DFT results

1. InSb (indium antimonide) [Cmcm]: BEEF-vdW electronic density of states near the Fermi level (within about 0.4 eV) 0.415 states/eV per atom
2. MnIr$_4$Ge$_6$ [I$\bar{4}$2m]: DFT-r2SCAN (remark: not the ground state) electronic density of states near the Fermi level (within about 0.4 eV) 0.189 states/eV per atom, degree of spin polarisation around E$_F$ -8.41 %, Hill shear modulus 75.42 GPa, E$_{VRH}$ 196.9 GPa, elastic tensor component C$_{11}$ 288.8 GPa, elastic tensor component C$_{12}$ 107.9 GPa
3. Ru$_4$CoIr$_7$ [C2]: rev-vdW-DF2 electronic density of states near the Fermi level (within about 0.4 eV) 0.981 states/eV per atom
4. MgCd3Nb4Bi4 [Amm2], on the lattice of MgCd3Hf4Bi4: DFT-r2SCAN (remark: doubtful) electronic density of states near the Fermi level (within about 0.4 eV) 0.469 states/eV per atom
5. LaRu12 [I4/mmm], on the lattice of LaFe12: DFT-PBEsol electronic density of states near the Fermi level (within about 0.4 eV) 0.973 states/eV per atom
6. IrPd$_2$NiSi$_4$ [Pm]: optB88-vdW electronic density of states near the Fermi level (within about 0.4 eV) 0.250 states/eV per atom
7. C14 Mo$_2$Co$_3$Si: optB88-vdW electronic density of states near the Fermi level (within about 0.4 eV) 1.170 states/eV per atom
8. Nb$_4$GeC$_3$ [P6$_3$/mmc]: DFT-r2SCAN electronic density of states near the Fermi level (within about 0.4 eV) 0.411 states/eV per atom
9. Nb$_4$MnRu [Pmma]: DFT-PBEsol electronic density of states near the Fermi level (within about 0.4 eV) 0.751 states/eV per atom, energy per atom referenced to the Pmmn atomic arrangement 4.433 meV per atom
10. NiPdIn$_2$ [Pmmm], atomic ordering with P4/mmm symmetry: optB86b-vdW electronic density of states near the Fermi level (within about 0.4 eV) 0.441 states/eV per atom
11. Cu$_3$AsSeS$_3$ [Cm]: DFT (LDA) electronic density of states near the Fermi level (within about 0.4 eV) 0.274 states/eV per atom
12. In4Al2N3As3 [P3m1]: DFT (LDA) electronic density of states near the Fermi level (within about 0.4 eV) 0.149 states/eV per atom